We ran DD-r2SCAN on Sr on La's site in hexagonal La2O3 [P-3m1] (net spin 2 μB at charge +1 and 1 μB at charge 0) (remark: the same atoms are lower as another defect; the host also self-traps holes; from an extrapolated curve; such barriers missed their lab check, and real ones can be far lower) and found that its classical barrier to hole trapping by the defect in charge state 0, from configuration-coordinate curves is 0.01 eV and its Marcus barrier for valence-band hole capture by the 0 charge state is 0.01 eV. We ran DFT (r2SCAN) on a Ga atom (bonded to 4 O; 3.95 Å from the defect) at interstitial H (charge +1; as a hydroxyl; nearest metals Ga at 2.4 Å, Ga at 2.4 Å, Ga at 2.8 Å, Zn at 3.0 Å and Ga at 3.1 Å) in amorphous In-Ga-Zn oxide (In:Ga:Zn = 1:4:1) (remark: not checked against measurements; a learned potential made the glass; without the cell's charged background, about 0.2 eV higher per unit of positive charge; with the core hole its sign may differ) and found that its initial-state gallium 1s core-electron binding energy minus its mean value in the film without defects is -0.06 eV and its defect-induced initial-state shift in the Ga 1s binding energy of the same atom is 0.10 eV.